{"compound": "CdSb2", "space_group": "Pna2_1, #33", "method": "r2SCAN and r2SCAN+rVV10", "refractive indices for light polarised (along a)": 3.395, "refractive indices for light polarised (along b)": 3.486, "refractive indices for light polarised (along c)": 3.532}
{"compound": "W3MoSe4S4", "space_group": "P3m1, #156", "method": "r2SCAN and r2SCAN+rVV10", "refractive indices for light polarised (across c)": 3.788, "refractive indices for light polarised (along c)": 2.442}
{"compound": "Lu15ScO24", "space_group": "C2, #5", "method": "r²SCAN", "refractive indices for light polarised (at θ = 20° from z and φ = 0° from x)": 1.974, "refractive indices for light polarised (along b)": 1.975, "refractive indices for light polarised (at θ = 70° from z and φ = 180° from x)": 1.977}
{"compound": "LiGeBO4", "space_group": "I-4, #82", "method": "r²SCAN", "refractive indices for light polarised (across c)": 1.691, "refractive indices for light polarised (along c)": 1.702, "observed": "refractive index = 1.6857 (at 589 nm, middle principal value)"}